Computed values

At the LDA level, PtPdSe2S2 [P-1] shows a theoretical widest gap near the Fermi level of 0.255 eV and a theoretical gap between filled and empty levels of 0.255 eV.
According to PBEsol, an ordered Mg0.5Zn0.5O(010) slab [Cm, no. 8] (8.2-Å-thick slab) has an ionization potential of 5.7 eV.
According to HSE06+D3(BJ), a Be2BiI(11-20) slab [P3m1, no. 156] (10.3-Å-thick slab) (remark: doubtful: the cells may differ in a second way, such as a distortion that only some of them made, so their differences needn't come from the stated change) has an electron affinity of 3.2 eV.
At the r2SCAN+D3(BJ) level, sulfur-site phosphorus (site 1 of 4) in TaMo3S8 [P-6m2, no. 187] (1 of 24 replaced) shows a lattice constant a of 3.211 Å, a lattice constant c of 24.54 Å, a mean distance from the doped site to its 3 nearest neighbours of 2.444 Å and a change in volume per atom of 0.042 %.
According to LDA, a 2D slab of SiTe2 [P-3m1, no. 164] (3L) has a cleavage energy of 0.2 J/m2.
At the RPBE level, Ga3PAs2 [P63mc] shows a theoretical band gap of 1.0 eV.
According to AM05, Mo substituting for Al (site 2 of 2) in Al2InGaO6 [R3] (1 in 8) has a net spin moment of the cell of 3 μB and a largest spin moment on one atom of 2.401 μB.
According to PBE, WMoC [P2_12_12, no. 18] has a formation energy of -0.1 eV/atom.
At the LAK level, a neutral selenium-on-tellurium antisite (next to 3 Cd and 1 Zn) in Cd5ZnSe3Te3 [Cm, no. 8] (periodic cell with 36 atoms) shows a theoretical widest gap near the Fermi level of 1.108 eV and a theoretical gap between filled and empty levels of 1.108 eV.
At the PBE level, gallium-site silicon (site 2 of 5) in Ga5AlN6 [P3m1, no. 156] (20% Si doping) (remark: doubtful) shows a net spin moment of the cell of 0.314 μB and a largest spin moment on one atom of 0.157 μB.
At the PBE level, a CuPt-ordered Ga0.5Al0.5As(11-20) slab (4.0-Å-thick slab) shows an electron affinity of 3.7 eV.
At the revPBE+D3(BJ) level, an In3PAsSb(100) slab [Imm2, no. 44] (8.7-Å-thick slab) shows an ionization potential of 4.5 eV.